Computed values

Compound; Symmetry; Theory; Reflectivity for light of wavelength 450 nm [%]; Reflectivity for light of wavelength 550 nm [%]; Reflectivity for light of wavelength 633 nm [%]; Reflectivity for light of wavelength 650 nm [%]
tetragonal Al₅GaTi₄; P4/m; r2SCAN; 49; 51; 52; 53
tetragonal Ag₁₃Mg₃; P4mm; r2SCAN; 59; 94; 95; 95
PtCu4Au; Pmmm; r2SCAN; 57; 64; 65; 65
monoclinic InPt₂SnSr; P2₁/m; r2SCAN; 49; 64; 67; 67
LaIrSi; P21/c; r2SCAN; 48; 47; 46; 47
orthorhombic In₈La₃Mg₃; Immm; r2SCAN; 61; 60; 61; 60
monoclinic RuS₄Ti₂; C2/m; r2SCAN; 36; 40; 42; 42
tetragonal AlIr₂W; P4/mmm; r2SCAN; 57; 57; 51; 50